{"formula": "MgB9N", "sg": "R-3m", "case": "(10-11) surface, ending in 3 B over B", "xc": "r²SCAN", "surface energy [J/m²]": 2.78}
{"formula": "Ca2MgSb2", "sg": "Cmc21", "case": "(100) surface, ending in Ca2MgSb2 over Ca2MgSb2", "xc": "r2SCAN+rVV10", "outer atoms move out from slab middle (Mg) [Å]": 0.05}
{"formula": "C12H10MgO5S", "sg": "C2/c", "case": "(11-1) surface, ending in H (out of CH3) over H, half a plane of H, C, O, CO, CH2 (out of CH3) and MgH3", "xc": "r2SCAN+rVV10", "filled surface states above valence top [eV]": 0.17, "tensile surface stress averaged over directions [N/m]": 0.2}
{"formula": "monoclinic HfO₂", "sg": "P2₁/c, #14", "case": "gold interstitial (Auᵢ)", "xc": "r2SCAN with HSE06 band edges", "remark": "further charges may be stable", "zero phonon line (hole capture at charge -1) [eV]": 3.47, "relaxation energy (hole capture at charge -1) [eV]": 1.02, "emission peak if radiative (hole capture at charge -1) [eV]": 2.45, "emission width at 300 K (hole capture at charge -1) [eV]": 0.62}